According to HSE06 on r2SCAN geometries, an O atom (bonded to 2 Ga and 1 Zn at 1.80 to 1.99 Å) in InGaZnO$_{4}$ in a low-density amorphous state at 4.75 g/cm³ (defect-free quenched configuration #4) (remark: such values missed their lab check; a learned potential made the glass) has a quadrupole coupling C_Q of ¹⁷O of 5.99 MHz.